First-principles data

crystal & space group & system & theory & remark & result \\
\hline
AgCuI$_2$(11$\bar{2}$0) & P3m1, No. 156 & 10.8 Å slab & PBEsol & - & ⟨d$_{NN}$⟩ 2.587 Å; extent of the slab's atomic coordinates along the surface normal 9.430 Å; minimum interatomic distance 2.479 Å \\
VNbO$_4$(100) & P$\bar{4}$2$_1$m, No. 113 & 7.0 Å slab & PBEsol & - & ⟨d$_{NN}$⟩ 1.885 Å; extent of the slab's atomic coordinates along the surface normal 6.723 Å; minimum interatomic distance 1.832 Å \\
TiNiSi2 & Pmn21 & (100) surface, 3.8 Å film & PBE & - & ⟨d$_{NN}$⟩ 2.380 Å; extent of the slab's atomic coordinates along the surface normal 2.291 Å; minimum interatomic distance 2.293 Å \\
W2MoGeSi5 & Cm & (010) surface, 4.5 Å film & PBEsol & - & ⟨d$_{NN}$⟩ 2.505 Å; extent of the slab's atomic coordinates along the surface normal 3.784 Å; minimum interatomic distance 2.475 Å \\
MoAl5 & P6322 & (10-10) surface, 12.7 Å film & r2SCAN & - & ⟨d$_{NN}$⟩ 2.680 Å; extent of the slab's atomic coordinates along the surface normal 11.25 Å; minimum interatomic distance 2.585 Å \\
lanthanum copper oxyselenide(100) & P4/nmm, No. 129 & 6.0 Å slab & PBEsol & - & ⟨d$_{NN}$⟩ 2.320 Å; extent of the slab's atomic coordinates along the surface normal 4.358 Å; minimum interatomic distance 2.240 Å \\
ferroelectric lithium tantalate(11$\bar{2}$0) & - & 7.7 Å slab & PBEsol & - & ⟨d$_{NN}$⟩ 1.899 Å; extent of the slab's atomic coordinates along the surface normal 7.665 Å; minimum interatomic distance 1.786 Å \\
Ti2Se3S & - & sheet & PBE & - & ⟨d$_{NN}$⟩ 2.502 Å; out-of-plane distance between the outermost atoms 3.287 Å; cell length a 3.456 Å; cell length b 5.979 Å; avg. distance from S to its 3 NNs 2.436 Å; avg. distance from Se to its 3 NNs 2.591 Å \\
TaCu & R-3m & (11-20) surface, 5.5 Å film & PBEsol & - & ⟨d$_{NN}$⟩ 2.547 Å; extent of the slab's atomic coordinates along the surface normal 3.873 Å; minimum interatomic distance 2.493 Å \\
Lu$_2$In$_3$N$_5$(001) & Immm, No. 71 & 8.3 Å slab & PBE & - & ⟨d$_{NN}$⟩ 2.304 Å; extent of the slab's atomic coordinates along the surface normal 6.634 Å; minimum interatomic distance 2.235 Å \\
Zr$_2$NiZnAl$_2$(010) & C2/m, No. 12 & 7.6 Å slab & PBEsol & - & ⟨d$_{NN}$⟩ 2.537 Å; extent of the slab's atomic coordinates along the surface normal 6.257 Å; minimum interatomic distance 2.307 Å \\
Cu$_2$InAlO$_4$(11$\bar{2}$0) & P$\bar{3}$m1, No. 164 & 7.8 Å slab & PBE & - & ⟨d$_{NN}$⟩ 1.894 Å; extent of the slab's atomic coordinates along the surface normal 6.752 Å; minimum interatomic distance 1.800 Å \\
Nb$_2$N$_3$(10$\bar{1}$0) & P$\bar{3}$m1, No. 164 & 7.8 Å slab & PBEsol & - & ⟨d$_{NN}$⟩ 1.794 Å; extent of the slab's atomic coordinates along the surface normal 6.485 Å; minimum interatomic distance 1.327 Å \\
HfZrN2 & C2/m & (010) surface, 7.9 Å film & PBE & - & ⟨d$_{NN}$⟩ 2.172 Å; extent of the slab's atomic coordinates along the surface normal 6.243 Å; minimum interatomic distance 2.072 Å \\
Li$_2$AgSn$_2$(001) & I4$_1$/amd, No. 141 & 9.9 Å slab & PBEsol & - & ⟨d$_{NN}$⟩ 2.725 Å; extent of the slab's atomic coordinates along the surface normal 8.132 Å; minimum interatomic distance 2.691 Å \\
titanium aluminide(11$\bar{2}$0) & P$\bar{6}$m2, No. 187 & 8.5 Å slab & PBEsol & - & ⟨d$_{NN}$⟩ 2.718 Å; extent of the slab's atomic coordinates along the surface normal 7.007 Å; minimum interatomic distance 2.684 Å \\
TaWMo(010) & Cmmm, No. 65 & 13.5 Å slab & PBE & - & ⟨d$_{NN}$⟩ 2.724 Å; extent of the slab's atomic coordinates along the surface normal 11.22 Å; minimum interatomic distance 2.708 Å \\
Cr$_2$AsSb(11$\bar{2}$0) & P$\bar{6}$m2, No. 187 & 3.8 Å slab & PBE & - & ⟨d$_{NN}$⟩ 2.533 Å; extent of the slab's atomic coordinates along the surface normal 3.087 Å; minimum interatomic distance 2.478 Å \\
Ge4Si3C & P3m1 & (11-20) surface, 9.4 Å film & r2SCAN & - & ⟨d$_{NN}$⟩ 2.201 Å; extent of the slab's atomic coordinates along the surface normal 8.611 Å; minimum interatomic distance 1.822 Å \\
HfCoNiSi$_2$(100) & I$\bar{4}$m2, No. 119 & 7.5 Å slab & PBE & - & ⟨d$_{NN}$⟩ 2.321 Å; extent of the slab's atomic coordinates along the surface normal 6.012 Å; minimum interatomic distance 2.203 Å \\
LaBi$_3$ & - & (111) film, thickness ≈ 9 Å, In substituted for the outermost Bi & PBE & - & ⟨d$_{NN}$⟩ 3.309 Å; out-of-plane distance between the outermost atoms 5.735 Å; nearest-neighbour distance from a substitution site to the rest of the slab 3.485 Å \\
WGeSi & Cmcm & (001) surface, 9.2 Å film & LDA & - & ⟨d$_{NN}$⟩ 2.530 Å; extent of the slab's atomic coordinates along the surface normal 7.361 Å; minimum interatomic distance 2.496 Å \\
Fe$_4$Co(001) & C2/c, No. 15 & 4.4 Å slab & PBEsol & doubtful & ⟨d$_{NN}$⟩ 2.275 Å; extent of the slab's atomic coordinates along the surface normal 3.604 Å; minimum interatomic distance 2.240 Å \\
NaLiY2Se4 & C2/m & (010) surface, 10.1 Å film & PBEsol & - & ⟨d$_{NN}$⟩ 2.739 Å; extent of the slab's atomic coordinates along the surface normal 8.289 Å; minimum interatomic distance 2.573 Å \\